First-principles data

Compound & Symmetry & Method & Mean density of states in a window of roughly ±0.2 eV centred on E_F [states/eV per atom] & Fermi velocity averaged over the Fermi surface [10⁵ m/s] & Free-carrier plasma energy averaged over all directions [eV] & Directionally averaged resistivity–mean free path product [10⁻¹⁶ Ω m²] \\
\hline
NbWB2 & Amm2 & r2SCAN+SOC & 0.352 & 5.989 & 6.082 & 9.415 \\